{"compound": "VO2", "system": "(001) film, about 7 Å thick, with Nb for the outermost V", "method": "revPBE", "magnetic moment [μB/atom]": 0.20}
{"compound": "(100)-oriented Li2Ag5 surface", "space_group": "C2/m, No. 12", "system": "9.7 Å slab", "method": "PBE", "calculated band-gap energy [eV]": 0.00}
{"compound": "CeNiAs", "space_group": "P6_3/mmc, No. 194", "system": "neutral cerium monovacancy, supercell size: 24 atoms, reference: pure elements", "method": "r²SCAN", "remark": "doubtful: it includes the strain energy of another functional's geometry", "formation enthalpy [eV]": 3.54}
{"compound": "Sr2InAl7", "space_group": "C2, No. 5", "system": "neutral hydrogen interstitial, supercell size: 30 atoms, reference: pure elements", "method": "PET-MAD-S 1.6 (machine-learned potential)", "formation enthalpy [eV]": 0.45}
{"compound": "Sc2AlRu3", "space_group": "P-3m1", "method": "PET-MAD-S 1.6 (machine-learned potential)", "Hill shear modulus [GPa]": 64.26, "E_VRH [GPa]": 169.3, "ω_max(Γ) of the simulation cell [cm⁻¹]": 276.9, "mixing energy relative to ScRu and AlRu in the Pm-3m structure [meV atom⁻¹]": 12.85, "Poisson's ratio from the Hill-averaged bulk and shear moduli": 0.317, "longitudinal sound speed in the polycrystalline material [km/s]": 5.627}
{"compound": "(11-20)-oriented theta-TaN surface", "system": "8.8 Å slab", "method": "PBE", "work function [eV]": 4.52, "measured": "TaN (phase not stated): work function = 4.3 eV (film, approximate, gate metal)"}
{"compound": "InGa2Al2As5", "space_group": "R3m, No. 160", "method": "PET-MAD-S 1.6 (machine-learned potential)", "atomic volume [Å³ per atom]": 24.0}
{"compound": "Hf2Sn2S7Se", "space_group": "Cm", "system": "neutral S vacancy (site 4 of 5), 24-atom cell, from the pure elements", "method": "r²SCAN", "formation enthalpy [eV]": 1.88}
{"compound": "ZrSnGe2O8", "space_group": "P-1, No. 2", "method": "r²SCAN", "remark": "doubtful", "hole effective mass (harmonic mean over directions) [m₀]": 2.713}
{"compound": "(110)-oriented chalcopyrite CuGaSe2 surface", "system": "6.0 Å slab", "method": "rev-vdW-DF2", "electron affinity χ [eV]": 4.55, "measured": "CuGaSe2 (I-42d): electron affinity = 4 eV"}
{"compound": "Fe4AlGaO8", "space_group": "F-43m, No. 216", "method": "PET-OMat-S (machine-learned potential)", "atomic volume [Å³ per atom]": 10.6}
{"compound": "(100)-oriented AlGa2N3 surface", "space_group": "Imm2, No. 44", "system": "7.9 Å slab", "method": "r²SCAN", "electron affinity χ [eV]": 3.60}
{"compound": "Pb4Hf3ZrS12", "space_group": "Pm, No. 6", "method": "LDA", "E_form [eV per atom]": -1.27}
{"compound": "Sb2Se3", "system": "neutral Sb-on-Se antisite (3-fold site) in a sheet, 35-atom cell", "method": "revPBE+D3(BJ)", "remark": "doubtful", "work function [eV]": 5.06}
{"compound": "Sr3Si2Sb4", "space_group": "C2/c, No. 15", "system": "sulfur replacing antimony (next to 1 Si), 1 out of 16", "method": "r²SCAN", "a-axis lattice constant [Å]": 9.703, "unit-cell edge length b [Å]": 18.10, "cell parameter along the c axis [Å]": 7.901, "mean shortest interatomic distance from the doping site [Å]": 2.229, "lattice volume change on a per-atom basis [%]": -1.783}
{"compound": "(11-20)-oriented InGaAsSb surface", "space_group": "R3m, No. 160", "system": "4.4 Å slab", "method": "PBE", "calculated minimum direct band gap [eV]": 1.442}